We ran PBEsol on In2Ga3N5 (space group R3m) and found that its shear modulus (Hill average) is 73.56 GPa, its Young's modulus (Hill average) is 191.3 GPa, its elastic constant C11 is 273.8 GPa, its elastic constant C12 is 102.6 GPa and its elastic constant C13 is 88.04 GPa. We ran PET-MAD-S 1.6 (machine-learned potential) on tetragonal MgPbSSe (space group P4/mmm, #123) and found that its shear modulus (Hill average) is 33.03 GPa, its Young's modulus (Hill average) is 83.76 GPa, its elastic constant C11 is 95.63 GPa, its elastic constant C12 is 49.52 GPa, its elastic constant C13 is 28.52 GPa and its elastic constant C33 is 137.9 GPa.